When TlF3 (Im-3) is calculated with HSE06, the calculated least direct gap is 3.31 eV, the calculated band gap with spin-orbit coupling is 3.25 eV and the calculated least direct gap with spin-orbit coupling is 3.27 eV.
When Be2B24C (C222) is calculated with r2SCAN, the mean Bader charge (Be) is 1.70 e, the mean Bader charge (B) is -0.03 e and the mean Bader charge (C) is -2.58 e.